W$_{2}$MoSi$_{6}$ (Fmmm, #69), Cr substitutional on W, 1 in 6 | DFT (r2SCAN) | ΔE$_{sub}$: 0.4 eV
GaAlN2 (Pmc21), (010) surface, 16.5 Å film | DFT (PBE) | electron affinity χ: 3.5 eV
HfZr$_{2}$GeO$_{8}$ (P2/m, #10) | DFT (PBEsol) | Γ-point frequency of the computational cell's topmost phonon branch: 783.9 cm-1
TiMnGa2 (Pmmm) | DFT (PBE) | net spin moment: 0.6 Bohr magnetons per atom
MgFeF4 (Cmmm) | DFT (PBEsol) | lattice constant a: 6.693 Å | b lattice parameter: 6.841 Å | unit cell dimension c: 3.026 Å | mass density: 3.743 g/cm^3 | average nearest-neighbor distance: 1.998 Å | shortest interatomic contact: 1.984 Å
CoCu$_{3}$Al$_{2}$ (R$\bar{3}$m, #166) | DFT (PBEsol) | lattice constant a: 3.856 Å | unit cell dimension c: 19.99 Å
W$_{2}$S$_{3}$Se (Pm, #6), 2D sheet, 2 layers | HSE06@PBE (remark: doubtful) | ionisation energy: 5.4 eV
galena (PbS) (Fm-3m), (001) surface, 5.9 Å film | revPBE | ionisation energy: 4.3 eV; vs experiment: PbS (Fm-3m): ionisation energy 5 eV (photoemission threshold)